DFT results

Compound	Case	Method	Shortest adsorbate–surface C–Ga distance [Å]	Largest adsorption-induced change in Co-C bond length [Å]	Largest Δd(C-C) on adsorption [Å]
CoCp2 adsorbed on hydroxylated β-Ga2O3(010), with 5.8 terminal OH and 5.8 bridging OH per nm²	adsorbed without dissociation, 0.73/nm²	r2SCAN+rVV10	2.65	0.053	0.027